According to r²SCAN, Si: silicon with 1 C, 1 F and 1 H added, and 2 Si removed, structure ed0f1a has a ΔE vs. initial structure of -0.93 eV.

At the PBEsol level, GaN: GaN with 1 C added and 2 N removed, in charge state −1, structure b8856f shows a ΔE vs. initial structure of 0.06 eV.

At the r²SCAN level, HfO2: monoclinic HfO2 with 1 O and 4 H added, in charge state +2, structure f694bc shows a ΔE vs. initial structure of -0.77 eV.